Calculated properties

Task: estimate the LDA result for WMo3Se8 in P-6m2 (-3% biaxial strain in the (0001) plane, other dimensions held).
Answer: electron effective mass 0.43 m_0

Q: What does HSE06 give for RbMgAuTe2 in I-4m2?
A: The electron effective mass is 0.16 m_0.

Q: What does PBEsol give for Cu2MnSiSe4 in I-42m (remark: doubtful)?
A: The electron effective mass is 1.63 m_0.

Q: What does PBEsol give for ordered Cd0.25Hg0.25Zn0.5S in P1?
A: The electron effective mass is 0.11 m_0.

Task: estimate the r2SCAN+D3(BJ) result for Bi2In2Sb2S9 in C2/m.
Answer: electron effective mass 0.29 m_0

Task: estimate the HSE06+D3(BJ) result for C5H5BO4 in P2_1/c (remark: doubtful).
Answer: electron effective mass 6.27 m_0

Task: estimate the rSCAN result for Mn3WO6 in R-3 (remark: not the ground state; doubtful).
Answer: electron effective mass 1.80 m_0

Q: What does PBEsol give for Sr2AsF in R-3m?
A: The electron effective mass is 0.25 m_0.

Task: estimate the r2SCAN+D3(BJ) result for C4H6N2Se3 in P2_1/c (at the lattice parameters of C4H6N2S3).
Answer: electron effective mass 1.76 m_0

Task: estimate the r2SCAN+D4 result for C28H24N2O4S4 in P-1 (at a pressure of 1 GPa).
Answer: electron effective mass 1.85 m_0

Task: estimate the SCAN result for CaPb2SnTe3S in Pm.
Answer: electron effective mass 0.28 m_0

Task: estimate the PBEsol result for CsRbSb2O5 in P1 (at the lattice parameters of CsRbBi2O5).
Answer: electron effective mass 1.57 m_0

Task: estimate the LDA result for ordered Sn0.25Ge0.75Se0.75Te0.25 in Pm (+2.4% equibiaxial strain in (001), other strain components zero).
Answer: electron effective mass 0.25 m_0

Q: What does rVV10 give for C2N2S3 in Pnma (at the lattice parameters of C2N2Se3)?
A: The electron effective mass is 0.87 m_0.

Q: What does MN12-L give for rocksalt aluminum nitride (+1.5% [001] uniaxial strain)?
A: The electron effective mass is 0.36 m_0.

Task: estimate the HSE06 result for Li4Ge2S5O in Cm.
Answer: electron effective mass 0.41 m_0

Task: estimate the r2SCAN+rVV10 result for La4SnPbO10 in P2/m (+4.5% [010] uniaxial strain, lateral dimensions fixed).
Answer: electron effective mass 0.43 m_0

In experiments on unstrained Ge (Fd-3m), the electron mass is 0.082 m_e (light electrons (smaller of two masses)).
Q: What does GFN1-xTB (tight binding) give for Ge in P43212 (+0.5% biaxial strain in the (001) plane)?
A: The electron effective mass is 0.10 m_0.

In experiments on unstrained ZnS (hexagonal (C6v)), the electron mass is 0.28 m_e (single crystal).
Task: estimate the LDA result for 8H-zinc sulfide (+1.2% equibiaxial strain in (11-20)).
Answer: electron effective mass 0.16 m_0

Q: What does SCAN give for Cu2CdGeS3Se in Cm?
A: The electron effective mass is 0.10 m_0.

Task: estimate the PBEsol result for KLaTi2O6 in Amm2 (at the lattice parameters of KLaZr2O6).
Answer: electron effective mass 1.98 m_0

Task: estimate the r2SCAN result for Bi2Si3O9 in P6_3/m (+1.5% equibiaxial strain in (10-10)).
Answer: electron effective mass 0.82 m_0

Task: estimate the HSE06+D3 result for C10H4F2O2S in Pnma (at 3 GPa).
Answer: electron effective mass 2.07 m_0

Task: estimate the HSE06 result for ScCa2TaO6 in Fm-3m.
Answer: electron effective mass 0.54 m_0